{"compound": "ordered Si0.5Ge0.5", "space_group": "C2/c", "method": "DFT (LDA)", "energy relative to the Pmma order [meV/atom]": -3.107}
{"compound": "TaSbO5", "space_group": "Amm2", "method": "revTPSS", "remark": "doubtful: it includes the strain energy of another functional's geometry", "energy relative to the Pmma order [meV/atom]": -5.384}
{"compound": "SnSi", "space_group": "I212121", "method": "GFN1-xTB (tight binding)", "remark": "doubtful: it relaxed to a cell whose proportions differ from the given one's by over 8%", "energy relative to the Pmma order [meV/atom]": -44.39}
{"compound": "ZrNbN2", "space_group": "Pmmn", "method": "rev-vdW-DF2", "remark": "doubtful: it includes the strain energy of another functional's geometry", "energy relative to the Pmma order [meV/atom]": -34.40}
{"compound": "ordered Ta0.5Nb0.5N", "space_group": "Fdd2", "method": "DFT-r2SCAN", "remark": "doubtful: it includes the strain energy of another functional's geometry", "energy relative to the Pmma order [meV/atom]": -3.929}